{"compound": "(11-20)-oriented Mg2NiSi surface", "space_group": "P6_3/mmc", "system": "4.1 Å thick film", "method": "HSE06", "remark": "doubtful", "vacuum work function [eV]": 3.76}
{"compound": "(100)-oriented Ti2Ag surface", "space_group": "I4/mmm", "system": "5.8 Å thick film", "method": "r2SCAN", "vacuum work function [eV]": 3.59}
{"compound": "Nb2Co", "system": "(101) slab, film thickness ~10 Å", "method": "OFR2", "vacuum work function [eV]": 4.08}
{"compound": "(001)-oriented BaIr2 surface", "space_group": "P4_332", "system": "10.0 Å thick film", "method": "LDA", "vacuum work function [eV]": 2.76}
{"compound": "(311)-oriented α-elemental chromium surface", "system": "5.5 Å thick film", "method": "r2SCAN", "vacuum work function [eV]": 4.13, "observed": "Cr (Im-3m): work function 4.4 eV (polycrystal, preferred literature value)"}
{"compound": "(110)-oriented Al2GeTe surface", "space_group": "I-42d", "system": "6.3 Å thick film", "method": "PBEsol", "vacuum work function [eV]": 4.93}
{"compound": "(101)-oriented CaAu4Ag2 surface", "space_group": "I4/mmm", "system": "8.5 Å thick film", "method": "r2SCAN", "vacuum work function [eV]": 4.62}
{"compound": "(100)-oriented SrTaIr surface", "space_group": "P4/nmm", "system": "11.3 Å thick film", "method": "MVS", "vacuum work function [eV]": 3.15}
{"compound": "(100)-oriented UNi2As2 surface", "space_group": "P4/nmm", "system": "8.3 Å thick film", "method": "PBEsol", "vacuum work function [eV]": 4.24}
{"compound": "Al8Si", "space_group": "I4/mmm", "system": "(101) surface, 10.8 Å film", "method": "r2SCAN", "vacuum work function [eV]": 4.31}
{"compound": "(001)-oriented Rh4InSn6 surface", "space_group": "I-42m", "system": "14.5 Å thick film", "method": "WC", "vacuum work function [eV]": 4.45}
{"compound": "(100)-oriented Hf2TiNbN4 surface", "space_group": "I-4m2", "system": "8.8 Å thick film", "method": "PBEsol", "vacuum work function [eV]": 2.59}